Simulation summary

- ABC-type thermal ALD of Rh on Rh(111) (A = Rh(EtCp)(cod), B = NH3, C = H2), doses: 10 Pa for 2 s then 100 Pa for 10 s then 100 Pa for 10 s, with 5 s purges, cod: 1,5-cyclooctadiene: a mean-field microkinetic model on r2SCAN+rVV10//rev-vdW-DF2 (worse than guessing on published processes) (remark: this model missed its lab check; the model has no sink for the precursor's carbon, so any that stays limits growth; the slab's lower magnetic state isn't used; self-limited growth) net growth per cycle (GPC) of Rh at 300 °C 0.36 atoms/nm², net growth per cycle (GPC) of Rh at 400 °C 1.3 atoms/nm²
- RhSi growth on the Si-terminated (011) surface of MnP-type RhSi (lattice parameters b < a < c) by thermal ALD with (C5H5)Rh(C2H4)2 first and SiH2I2 second, doses: 10 Pa for 2 s then 100 Pa for 10 s, with 5 s purges: a mean-field microkinetic model on rev-vdW-DF2 (worse than guessing on published processes) (remark: this model missed its lab check; the model has no sink for the precursor's carbon, so any that stays limits growth; some by-products' volatility is assumed; no growth of RhSi, with solid C favoured; that may be false, as this functional puts deposition too far uphill) net growth per cycle (GPC) of Rh at 200 °C 0.00 atoms/nm², net growth per cycle (GPC) of Si at 200 °C 0.00 atoms/nm²